Formula  Symmetry  System  Theory  Result
epsilon-Fe5Al8  -  -  SOGGA11  DOS within ~0.4 eV of E_F 0.619 states/eV per atom; spin polarisation of the electronic states near the Fermi level -49.10 %; largest local spin magnetic moment μ_spin 1.721 Bohr magnetons
Ba2Mg4In3Ga  P-4m2  neutral B interstitial, 30-atom cell  HISS  DOS within ~0.4 eV of E_F 0.455 states/eV per atom